First-principles data

GGA-PBEsol predicts that Cu2Sr2O5 (space group Ima2, #46) has a density of 5.51 g/cm³ and a states at Fermi level of 0.30 per eV per atom.
r2SCAN+U predicts that CoCsF4 (space group Pmma, #51) has an energy of formation of -2.54 eV/atom.